DFT results

Formula	Space group	Theory	Result
chalcopyrite copper iron sulfide	-	r²SCAN	first moment of the normalized copper partial phonon density of states 124 1/cm; first moment of the normalized iron partial phonon density of states 196 1/cm; first moment of the normalized sulfur partial phonon density of states 267 1/cm
double perovskite RuNiY$_2$O$_6$	-	r²SCAN+U	first moment of the normalized yttrium partial phonon density of states 177 1/cm; first moment of the normalized nickel partial phonon density of states 229 1/cm; first moment of the normalized ruthenium partial phonon density of states 254 1/cm; first moment of the normalized oxygen partial phonon density of states 425 1/cm
Ba4YMn3O12	R-3m	r²SCAN+U	centroid of the phonon DOS 303 1/cm; Debye temperature from the first moment of the phonon density of states 582 K; largest frequency gap in the phonon band structure 104 1/cm; E$_{ZPE}$ 56.4 meV atom⁻¹; specific heat c$_v$ at 298 K 0.407 J/g·K
tetragonal CdSiSb$_2$	I-42d	r²SCAN+rVV10	first moment of the normalized cadmium partial phonon density of states 99 1/cm; first moment of the normalized silicon partial phonon density of states 302 1/cm; first moment of the normalized antimony partial phonon density of states 122 1/cm
yttrium aluminium monoclinic (YAM)	-	r²SCAN	first moment of the normalized yttrium partial phonon density of states 185 1/cm; first moment of the normalized aluminum partial phonon density of states 497 1/cm; first moment of the normalized oxygen partial phonon density of states 437 1/cm
1:2 ordered perovskite barium magnesium tantalate	-	r²SCAN	first moment of the normalized barium partial phonon density of states 111 1/cm; first moment of the normalized magnesium partial phonon density of states 304 1/cm; first moment of the normalized tantalum partial phonon density of states 183 1/cm; first moment of the normalized oxygen partial phonon density of states 407 1/cm
CaAl2P2	P63/mmc	r²SCAN	first moment of the normalized calcium partial phonon density of states 182 1/cm; first moment of the normalized aluminum partial phonon density of states 277 1/cm; first moment of the normalized phosphorus partial phonon density of states 270 1/cm
monoclinic CuMnP$_2$O$_8$	P2$_1$/m	r²SCAN+U	first moment of the normalized copper partial phonon density of states 256 1/cm; first moment of the normalized manganese partial phonon density of states 252 1/cm; first moment of the normalized phosphorus partial phonon density of states 608 1/cm; first moment of the normalized oxygen partial phonon density of states 510 1/cm
trigonal VCaTeO$_6$	P-31c	r²SCAN	first moment of the normalized calcium partial phonon density of states 191 1/cm; first moment of the normalized vanadium partial phonon density of states 316 1/cm; first moment of the normalized tellurium partial phonon density of states 239 1/cm; first moment of the normalized oxygen partial phonon density of states 454 1/cm
triclinic MoZr$_2$O$_6$	P-1	r²SCAN+U	first moment of the normalized zirconium partial phonon density of states 228 1/cm; first moment of the normalized molybdenum partial phonon density of states 235 1/cm; first moment of the normalized oxygen partial phonon density of states 451 1/cm
cubic GeV$_4$S$_8$	F-43m	r²SCAN	centroid of the phonon DOS 249 1/cm; Debye temperature from the first moment of the phonon density of states 478 K; largest frequency gap in the phonon band structure 18 1/cm; E$_{ZPE}$ 46.4 meV atom⁻¹; specific heat c$_v$ at 298 K 0.533 J/g·K
hexagonal V$_2$Rb$_3$Br$_9$	P6$_3$/mmc	r²SCAN+U+rVV10	first moment of the normalized rubidium partial phonon density of states 55 1/cm; first moment of the normalized vanadium partial phonon density of states 220 1/cm; first moment of the normalized bromine partial phonon density of states 101 1/cm